DFT results

According to r²SCAN, Ba2 Nb3 O8 S2 Ta4 [I4/mmm] has a cell volume per atom of 15.3 A^3/atom. According to HSE06+D3, HgCd4Te5 [R3m] has a cell volume per atom of 33.5 A^3/atom. According to r2SCANh, Ag24 As7 P1 S32 [Cm] has a cell volume per atom of 22.5 A^3/atom. At the r2SCAN+rVV10 level, Cd1 In4 P4 S1 [R3m] shows a cell volume per atom of 25.4 A^3/atom.